{"compound": "Mg substituted for Cu at the (211) twin boundary of the θ phase CuAl2", "system": "boundary loaded with 1.36 solute atoms per nm²", "method": "PBEsol + Landauer transport", "remark": "the same calculation in r2SCAN missed its lab check on pure metals' clean boundaries; may include another fault beside the boundary; a lower, rearranged form isn't counted; may not be converged", "solute contribution to the specific grain boundary resistance [fΩ m²]": 0.023, "areal resistance [fΩ m²]": 0.890, "average reflection probability R [%]": 46.7, "Landauer–Büttiker conductance per unit area [×10¹⁵ S/m²]": 0.5252}
{"compound": "bare Pt(111)", "system": "C atom (in C2H5; bonded to 3 H and C; one of 2 alike) of reacted GaEt3 (split into C2H5Ga (on Pt) and 2 × C2H5 (on Pt)), coverage 0.94 per nm²", "method": "RPBE ΔSCF on r²SCAN+rVV10 geometries", "remark": "its lab check passed, but had no case like this; other products may be lower", "binding energy of the C 1s photoemission line (zero at the Fermi level, calibrated using one measured line) [eV]": 283.74}